Simulation summary

Crystal; Symmetry; Case; Functional; Remark; Result
orthorhombic Sb2Se3; Pnma; interstitial Ni; DFT-HSE06; -; "shortest Ni–Se bond length, q = +3 2.39 Å; shortest Ni–Se bond length, q = +1 2.39 Å; shortest Ni–Se bond length, q = 0 2.30 Å"
wurtzite AlN; P6_3mc; palladium-for-aluminum substitution (Pd_Al), charge 0, spin 3/2, about C3v symmetry, nucleus: Al with 4 N at 1.87 to 1.90 Å, 3.11 Å from the atom with the most spin, mean of 3 alike; DD-PBE0 on HSE06 geometries; -; "²⁷Al C_Q 2.47 MHz; site spin magnetisation (Voronoi-cell integration) 0.006 electrons"
Zr substituting for one Si atom at a depth of 2.5 Å in Si-terminated tetragonal WSi2(112); -; -; RPBE on rescaled rev-vdW-DF2 geometries; "the same calculation in rev-vdW-DF2 missed its lab check on pure metals; metastable, as a structure with a displaced host atom lies lower"; "substitution energy of Zr for Si relative to bulk Zr and bulk Si 1.24 eV; solute segregation energy (zero at the corresponding site 4.4 Å deep, negative where this site is more stable) -0.17 eV"
2H-WSe2; -; pair made of an oxygen-for-selenium substitution and a tantalum-for-tungsten substitution (O_Se–Ta_W), 2H polytype, at the measured lattice, charge -1, Cs symmetry, local vibrational mode: the 3rd highest of 4; DFT-r2SCAN; -; "proportion of the vibrational mode's kinetic energy localised on the oxygen of the defect 0.96; fraction of the mode's kinetic energy on a Ta atom 2.08 Å from the defect's O atom 0.02; angle between the c axis and the displacement of the defect O atom 88 deg"
Ge(110) covered with hydrogen except at the reacting site; -; band of the bend of GeH bonded to three Ge (4 modes per cell) beside the reacting site before the step H2S(g) → SH* + H* (at two bonded surface atoms (bare Ge and bare Ge)), A_cell = 1.4 nm²; DFT-PBEsol; -; harmonic band position averaged over modes with intensities as weights 543 1/cm
otherwise clean InAs(110); -; "reaction CH3* → CH2* + H* (decomposition of an adsorbed fragment; the group's H moves to a surface As atom that is bonded to its site, and its C atom bonds to a surface In atom that is two bonds from its site) at two bonded surface atoms (In-CH3 and As-H), 1.57 nm² cell"; transition-state theory on ωB97M-V//r2SCAN+rVV10; r2SCAN+rVV10 missed its lab check on barriers; "log k (base 10, s⁻¹), 400 °C -14.1; log k (base 10, s⁻¹), 550 °C -9.2; log k (base 10, s⁻¹), 700 °C -5.7"
reaction Ru(dmpd)2* → Ru(CH3C(CH)CHC(CH2)CH3)(dmpd)* + H* on Ru(0001) precovered with 5.0 H per nm²; -; 1.59 nm² cell, dmpd: 2,4-dimethylpentadienyl; harmonic transition-state theory on rev-vdW-DF2; "this method missed its lab check on clean surfaces' barriers; the search may have missed a lower arrangement of the layer; may be too fast, as any rise to the separated fragments isn't counted"; "log10 k_fwd (s⁻¹) at 200 °C 12.2; log10 k_fwd (s⁻¹) at 300 °C 12.4; log10 k_fwd (s⁻¹) at 400 °C 12.5"
β-Si3N4(0001) (6.0 NH2/nm², 6.0 NH/nm²); -; "Co atom (in C2CoNO3; bonded to N and 2 C, and to N of the surface) of the adsorbed product of the step Co(CO)3(NO) → Co(CO)2(NO)* + CO, surface concentration Γ = 0.67 nm⁻²"; r2SCAN ΔSCF on r2SCAN+rVV10 geometries; "not checked against measurements; the product may have lower forms; less sure, as electrons probably drifted into a level that the hole pulls down; less sure for a transition metal in a compound"; "Co 2p3/2 core-level shift relative to Co bonded to N and 3 C in gas-phase Co(CO)3(NO) -3.14 eV; CLS_FS of Co 2p3/2 with respect to Co bonded to N and 3 C in gaseous Co(CO)3(NO) -0.92 eV"
HfN; Fm-3m; vacancy-mediated iron diffusion, substitutional on the Hf site, paired with V_Hf; optB86b-vdW on r2SCAN geometries; "not checked against measurements; activation energies built on it missed their lab check"; "E_m (3D) 3.08 eV; E_saddle,max (solute hops) − E_min (solute–vacancy pair) 3.08 eV"
a single Co adatom on one layer of pseudomorphic Ru on Pt(111); -; -; DFT-PBEsol; the added element's arrangement is assumed; "nearest-neighbour distance to Ru at the preferred adsorption site 2.28 Å; perpendicular height over the clean surface's highest atom, in the most favorable site 1.36 Å; Bader charge at the most stable site 0.10 e; size of the adatom's Hirshfeld spin moment at its lowest-energy binding site 1.03 μ_B"
Zn2SnO4 (P4122) with a 3.12% Si fraction on the Zn sublattice (7.7×10²⁰ cm⁻³); -; neutral dopant in a periodic supercell, site coordinated by 4 O, undoped r2SCAN lattice parameters, site symmetry 2, without SOC; LAK on r2SCAN geometries; "the same calculation in HSE06 missed its lab check; another form is close in energy, and other methods may prefer it"; calculated doped-minus-undoped band gap difference using the host-like band edges -0.098 eV
vacant N site near the interface of Si3N4 on both polar faces of GaN; -; 2.2 Å inside the a-Si3N4 layer, measured from interface 2 with the N-face (000-1) of GaN, site bonded to 3 Si atoms, with the Fermi level at the GaN VBM and the N2 molecule as the chemical-potential reference; DFT-r2SCAN; "one site in one model; not checked against measurements"; "formation energy of the defect with charge q = 0 2.32 eV; formation energy of the defect with charge q = -1 5.67 eV"
amorphous Ga-Zn oxide (Ga:Zn = 5:1); -; "O atom (bonded to 3 Ga; 2.64 Å from the defect) at interstitial H (charge +1; as a hydroxyl; nearest metals Ga at 2.4 Å, Ga at 2.5 Å, Ga at 2.5 Å, Zn at 3.0 Å and Ga at 3.1 Å)"; DFT-r2SCAN; "such values missed their lab check; a learned potential made the glass"; "C_Q (e²qQ/h) of ¹⁷O 5.65 MHz; asymmetry parameter η of the electric field gradient tensor 0.56"
pristine (0001) facet of alpha-Al2O3; -; "band of the Al-N stretch of N bonded to Al and two C (mixed with the motion of the slab's own bonds; symmetric N-C stretch of CH3 bonded to N; one mode per cell) at the reacting site after the step SiMe2(NMe2)2 → SiMe2(NMe2)* + NMe2*, A_cell = 1.4 nm²"; rev-vdW-DF2; "other bonds also changed, which the equation doesn't show; the product may have lower forms"; mean internuclear distance r of the bonds taking part in the stretch 1.834 Å
porous organosilicate glass (SiCOH) with two methyl groups to three Si (modelled as Si27C18O45H54); -; reaction Si-CH3 + HBr → Si-Br + CH4 of one molecule with one Si-CH3 bond, at one 1.84 Å bond picked as typical, with the attacked Si bonded to 3 O and 1 C, and the leaving C to 3 H and 1 Si at angles of 110°, 110° and 112° to the bond; transition-state theory on r2SCAN+rVV10; "not checked against measurements; the glass is a bond-switching model; may be several orders of magnitude too high; no tunnelling or back reaction"; "log10 rate coefficient (s⁻¹, molecule already at the bond, 25 °C) -20.8; decadic logarithm of the rate in s⁻¹, normalised per bond, with the dissolved molecules in equilibrium with 1 bar of gas at 25 °C -22.8"
amorphous Ta2O5 with 4.7 OH per nm²; -; etch step *Ta + *OH + HI(g) → *Ta-I + H2O(g) (HI turning OH into H2O), at a site with one Ta that starts bonded to O at 1.86, O at 1.90, O at 1.93, O at 1.97, O at 2.16 and O at 2.17 Å, 1.27 nm² cell; rev-vdW-DF2//r2SCAN+rVV10; "not checked against measurements; a higher saddle may lie on the way; one patch of a glass that a learned potential made; the saddle covers only a later part of the step; the saddle covers only part of the step; the surface is metastable, as it has a lower form"; E(TS) − E(adsorbed products) 0.10 eV
anatase TiO2 with 4 Mg for Ti and 8 Sb for Ti in 12 formula units; -; lowest arrangement found, stress-free, space group Cm; HSE06 on r2SCAN+rVV10 geometries; not checked against measurements; calculated bandgap energy 2.8 eV
Br_ad on the Al-terminated Al3Ta(110) slab already carrying 8.6 C adatoms per nm²; -; lateral cell area: 1.4 nm²; rev-vdW-DF2; "the surface itself rearranges; the layer rearranges into a lower form than its reference; the layer has a lower arrangement that the search missed; may include a further rebuilding of the surface"; "change in surface work function after adsorption 0.02 eV; maximum harmonic vibrational wavenumber of the adsorbate 155 1/cm"
distorted cubic TaN(100) without adsorbates; -; "C atom (bonded to 3 H and N; one of 4 alike) of intact adsorbed Zr(NEtMe)4, surface concentration Γ = 0.65 nm⁻²"; r2SCAN ΔSCF on r2SCAN+rVV10 geometries; "not checked against measurements; the thin slab distorts; the surface is metastable, as it has a lower form; the slab is probably too thin, so it may be 0.4 eV off"; initial-state part of the C 1s shift (relative to C bonded to 3 H and N in gaseous Zr(NEtMe)4, a mean over 4 such atoms, after adding the adsorbate-free surface's work function) 0.89 eV
bare (0001)-oriented cobalt surface; -; "C atom (in CF; bonded to F, and to 3 Co of the surface) of reacted CF2 (split into CF (on Co) and F (on Co)), surface concentration Γ = 1.19 nm⁻²"; PBEsol ΔSCF on r2SCAN+rVV10 geometries; "its lab check passed, but had no case like this; other products may be lower"; E_B(C 1s) (E_F = 0, calibrated to one experimental line) 285.15 eV
free-standing α-PbO2-type (Pbcn) GeO2(001) slab with 8 cation layers; -; indices defined for lattice constants 4.3, 5.3, 4.8 Å, nothing adsorbed; r2SCAN+rVV10; not checked against measurements; "tensile (+) or compressive (−) surface stress along the cell's 4.30 Å axis -0.88 N/m; surface stress component perpendicular to the 4.30 Å axis (positive in tension) -5.73 N/m"
O vacancy in amorphous Sn–Zn–O with a cation ratio Sn:Zn of 1:1; -; -; DFT-r2SCAN; "a learned potential made the glass; not checked against measurements"; σ of the lowest one-hop vacancy barrier over sites, charge +2 0.27 eV
Y/H co-substituted polar orthorhombic ZrO2, Y at 3.12% of the cation sublattice and H at 1.56% of the anion sublattice; -; stress-free, one Zr31YO63H SQS, homogeneous ferroelectric reversal along the tetragonal-mediated path; HSE06 on r2SCAN+rVV10 geometries; -; calculated bandgap energy (at the transition state) 5.7 eV
splitting of surface-bound CH3CH2I into surface-bound C2H5 and I on the rhodium (111) surface already carrying 1.9 ethylcyclopentadienyl ligands per square nanometer; -; lateral cell area: 1.57 nm²; RPBE//rev-vdW-DF2; the clean surface's cell may differ in width; TS energy shift, covered minus clean surface, gas-referenced 0.04 eV
interstitial H near the interface of pseudomorphic Si on Si0.75Ge0.25(001); -; 6.8 Å on the Si side of interface 1, coordinated by 2 Si at charge +1 and by 1 Si at charge -1; TASK; "one site in one model; its depth differs with its charge; the same calculation in HSE06 missed its lab check"; (+1/-1) charge transition level above the VBM of Si0.75Ge0.25 0.47 eV
Ni2Al3; P-3m1; Br bound to the Al vacancy, lowest-energy Al site; r2SCAN+rVV10 on rescaled r2SCAN geometries; "not checked against measurements; the lowest interstitial has a host atom off its site, which may take a high barrier to reach; includes the vacancy's move to another kind of site"; "log10 of the vacancy concentration per host atom required to trap 50% of the Br at 100 °C -46.5; log10 of the vacancy concentration per host atom required to trap 50% of the Br at 400 °C -26.0; log10 of the vacancy concentration per host atom required to trap 50% of the Br at 800 °C -16.4"
Pca2₁ Hf0.5Zr0.5O2:N (3.12% anion-site substitution, 1.56% of O sites vacant for charge compensation); -; (111) film, 0% biaxial strain, Hf16Zr16O61N2 SQS cell, single domain, axis 1 = long axis, axis 3 ∥ P (fluorite reference); r2SCAN+rVV10; not checked against measurements; clamped-film piezoelectric coefficient d33,f along the film normal -1.63 pm/V
rhombohedral LaAlO3; R-3c; pair made of a hafnium-for-aluminum substitution and a hydrogen interstitial defect (Hf_Al–H_i), energetically preferred configuration in each charge state; DFT-HSE06; "rough, as the host's stress is far from linear; the supercell may bias an open shell's anisotropy; not checked against measurements"; "lowest principal value of the elastic dipole tensor for q = +1, E_F = E_VBM (positive = expansive) 17.7 eV; P_2 (principal elastic dipole components ordered P_1 ≤ P_2 ≤ P_3, positive = expansive), q = +1, E_F = E_VBM 24.2 eV; highest principal component of the elastic dipole tensor, P_max (charge state +1, Fermi level at the valence band maximum, positive for expansion of the host) 32.4 eV"
reaction SiCl* → Cl* + Si* on Si-terminated TaSi2(10-12) precovered with 11.8 Si per nm²; -; lateral cell area: 1.53 nm²; harmonic transition-state theory on RPBE//rev-vdW-DF2; "the surface itself rearranges; the layer rearranges into a higher form than its reference, and a lower one may exist"; "log10 k_fwd (s⁻¹) at 200 °C 2.9; log10 k_fwd (s⁻¹) at 300 °C 4.6; log10 k_fwd (s⁻¹) at 400 °C 5.8; log10 of the reverse rate constant in s⁻¹ at 300 °C, per site at unit coverages 2.7"
the aqueous cleavage of the Si-H bond of Si(OH)3-H by F⁻ with NH4⁺; -; 3 further explicit waters, etchant at 1 mol/L, its parts already together, associative path; ωB97M-V/C-PCM//B3LYP-D4; this method missed its lab check; "G(reactant complex) − G(separated reactants) at 25 °C 9.8 kJ/mol; Gibbs free energy of the first transition state (Si-F bond formation) relative to the separated reactants at 25 °C 34.0 kJ/mol; ΔG(separated reactants → intermediate adduct) at 25 °C 19.8 kJ/mol; Gibbs energy change from the separated reactants to transition state 2 (Si–H bond scission accompanied by hydrogen transfer) at 25 °C 73.2 kJ/mol; ΔG_PC relative to isolated reactants (T = 25 °C) -71.6 kJ/mol"
diamond cubic Si; Fd-3m; pair made of a substitutional tellurium dopant and a fluorine interstitial defect (Te_Si–F_i), charge 0, spin 1/2, about C3v symmetry, nucleus: Si with 4 Si at 2.35 to 2.36 Å, 5.78 Å from the atom with the most spin, mean of 3 alike; DFT-HSE06; "the cell is far too small for this state; sensitive to the k-mesh; rough, as it's sensitive to the k-mesh; the isotropic part lacks core polarization"; "²⁹Si HFC A_xx (principal value of smallest magnitude) -23.7 MHz; intermediate-magnitude principal value of the ²⁹Si hyperfine tensor -23.8 MHz; ²⁹Si A-tensor eigenvalue of greatest magnitude -24.6 MHz"
amorphous InZnO_x (In/Zn = 1/5); -; "O atom (bonded to 4 Zn; 3.70 Å from the defect) at an O vacancy with one H 2.3 Å away (charge -1; as H on metal; the missing O was bonded to 1 In and 4 Zn; the metals nearest to the vacant site are Zn at 1.5 Å, Zn at 1.7 Å, Zn at 2.0 Å, Zn at 2.4 Å and In at 2.4 Å)"; LAK on r2SCAN geometries; "such values missed their lab check; a learned potential made the glass; it may ionize in a larger cell; metals trap two of the electrons, and in HSE06 such forms are almost never as stable as charge +1; the sign means little, as η is near 1"; C_Q (e²qQ/h) of ¹⁷O 1.75 MHz